[r²SCAN+rVV10 on rev-vdW-DF2 geometries] pristine (110) facet of W, ordered monolayer of the thiol C12H10S (R-SH → RS* + ½ H2, R = biphenyl-4-yl), Γ = 4.04 molecules nm⁻², 2/cell (remark: this kind of calculation missed its lab check; such changes were mostly too negative): change in work function after coating (Δφ) = -1.79 eV
[r2SCAN] GaN (space group P63mc), interstitial H at the I1 stacking fault on (0001), charge +1: hydrogen Bader net charge at the most energetically favourable site within the fault = 0.25 e, shortest interatomic distance from H at its lowest-energy position in the fault = 1.008 Å, hydrogen Bader net charge away from the fault (bulk-like site) = 0.24 e, d_NN(H) far from the fault = 1.008 Å
[ωB97M-V//ωB97X-D3(BJ)] gaseous NbF2Cl2⁻, triplet, anion of: dichlorodifluoroniobium (remark: the singlet is spin-contaminated, so the true gap may differ much; a ground state's spin is unsure): S–T gap E_singlet − E_triplet (without ZPVE) = 0.07 eV
[ωB97M-V//ωB97X-D3(BJ)] the gas-phase dissociative ionization e⁻ + SiCl2(SH) → SiCl2⁺ + SH + 2 e⁻ (remark: not checked against measurements): E_th (thermochemical, 0 K) = 11.49 eV
[transition-state theory on optB88-vdW//r²SCAN+rVV10] non-crystalline Si₃N₄ with 4.3 surface NH₂ and 4.3 surface NH per square nanometer, reaction [C2H3O2]* + Mo(PhEt)2 → [C2H3O2]Mo(PhEt)* + PhEt (Mo(PhEt)2 = bis(ethylbenzene)molybdenum) at a full inhibitor layer of acetic acid (bound by AcOH + NH2* → C2H3O2* + NH3; 4.3 per nm²), lateral cell area 1.16 nm², under 10 Pa of gas (remark: not checked against measurements; crowded by its periodic images; from a constrained structure, not a true saddle; its edge-sharing tetrahedra may be unusually reactive; one patch of a glass that a learned potential made; the slab has a lower form; the top may be a constrained point on the way into the layer; with estimated vibrations): Arrhenius activation energy of the reaction from the adsorbed state at 250 °C = 2.38 eV, log10(k/s⁻¹) from the adsorbed state at 250 °C = -11.4
[r2SCAN] amorphous In-Ga-Zn oxide (In:Ga:Zn = 1:1:4), In atom (with a share of the trapped electrons; neighbours O at 2.08, 2.12, 2.17 and 2.17 Å; nearest metal Ga at 2.77 Å; 2.55 Å from the defect) at an O vacancy holding one H (charge -1; as H on metal; the missing O was bonded to 1 In and 2 Zn; nearest metals Zn at 1.9 Å, Zn at 1.9 Å, In at 2.5 Å, Zn at 3.0 Å and Ga at 3.1 Å) (remark: not checked against measurements; a learned potential made the glass; metals trap two of the electrons, and in HSE06 such forms are almost never as stable as charge +1; includes a lasting rearrangement of the glass; without the cell's charged background, about 0.2 eV higher per unit of positive charge; with the core hole its sign may differ): initial-state contribution to the In 1s binding energy shift from the average over In atoms in the defect-free film = 0.24 eV, initial-state chemical shift of the In 1s XPS binding energy from the same atom's defect-free value = 0.33 eV
[r2SCAN] grain boundary diffusion of Ni along the Σ5 (210)[001] symmetric tilt grain boundary in fcc Al (remark: this method missed its lab check): E_a along [001], with any defect formation energy included = 1.21 eV, E_a along [12̄0], with any defect formation energy included = 1.32 eV, minimum activation energy over directions, referenced to bulk diffusion = -0.54 eV, ΔQ + E_seg for the direction of lowest activation energy, with ΔQ = Q_gb − Q_bulk = -1.51 eV
[r²SCAN+rVV10] individual Cu atom on a free-standing 1H-WS₂ monolayer in which O occupies one S site of the upper S plane, adsorption from the upper side, 81 sheet atoms per supercell: energy of the highest occupied state referenced to the atom-side vacuum level = -4.37 eV, LUMO energy referenced to vacuum at the atom-bearing face = -4.04 eV
[a collision-limit estimate on PBE0-D3(BJ)] gas-phase reaction SbMe2(tBu) → SbMe2 + tBu (remark: not checked against measurements): log10 of an upper bound on the high-pressure rate constant in s⁻¹ at 200 °C = -2.1, log10 of an upper bound on the high-pressure rate constant in s⁻¹ at 300 °C = 1.7, log10 of an upper bound on the high-pressure rate constant in s⁻¹ at 400 °C = 4.4
[HSE06 (relaxed in HSE06)] O-site vacancy in the amorphous phase of InGaZnO₄, 168-atom model no. 7, E_F = E_CBM, chemical potential from ½O₂ (remark: a learned potential made the glass; not checked against measurements; corrected for the glass's own relaxation): combined formation (lowest) and long-range migration energy, E_f + E_b, in the +2 charge state = 3.42 eV
[r²SCAN+rVV10] polar orthorhombic (Pca21) Hf0.75Zr0.25O2 with Ga on 6.25% of the cation sites and compensating vacancies on 1.56% of the O sites, stress-free, one quasi-random Hf23Zr7Ga2O63 cell (remark: not checked against measurements): orientationally averaged ε_∞ = 4.75
[a collision-limit estimate on r²SCAN-D4//PBE0-D3(BJ)] the gas-phase reaction NCl2 → NCl + Cl (remark: not checked against measurements): log10 of an upper bound on the high-pressure rate constant in s⁻¹ at 200 °C = -5.5, log10 of an upper bound on the high-pressure rate constant in s⁻¹ at 300 °C = -1.8, log10 of an upper bound on the high-pressure rate constant in s⁻¹ at 400 °C = 0.9
[scalar-relativistic r²SCAN] K–Pb pair (neutral atoms, isolated), lowest-lying state found, central collision (b = 0), energy in the centre-of-mass frame (remark: not checked against measurements): classical turning point at 300 eV = 0.890 Å, classical turning point at 1000 eV = 0.641 Å, classical turning point at 3000 eV = 0.4487 Å
[r²SCAN+rVV10//rev-vdW-DF2] CF₂CCHC(CF₂)OH* → CF₂CCHC(CF₂)O* + H* on the Al-terminated θ-CuAl₂(001) surface (remark: not checked against measurements): ΔE_rxn (species adsorbed separately) = -0.68 eV
[transition-state theory on r²SCAN+rVV10] HfSiO₄ glass, reaction Si-O + H2O → Si-OH + H-O of one molecule with one Si-O bond, for cleavage of one typical Si–O bond of length 1.61 Å, Si center bound to 4 O, departing O bound to 1 Si and 2 Hf, angles at O of 96° and 159° to the bond (remark: not checked against measurements; a learned potential made the glass; other bonds change too; may be several orders of magnitude too high; the search is unsure in glasses with a metal; includes the molecule's move from another atom, where it may react more easily; rough, as the saddle's unstable mode wasn't resolved; the attacked bond doesn't fully break; no tunnelling or back reaction): lg k at 25 °C (rate constant k in s⁻¹, reactant molecule already beside the bond) = -5.4
[HSE06-D3(BJ)//r²SCAN+rVV10 with a CCSD(T) cluster correction] α-cristobalite SiO₂ cut along the (101) plane and hydroxylated to 4.9 Q³ Si–OH groups per nm², etch step (*O)3SnF + HF(g) → (*O)2SnF2···*OH (HF adding across the Sn-O back bond; Sn in place of the reacting Si atom), lateral cell size: 1.63 nm² (remark: not checked against measurements; a lower adsorbed state, with the proton already passed, may exist): adsorption energy ΔE_ads of the unreacted species (more negative = more strongly bound) = -0.38 eV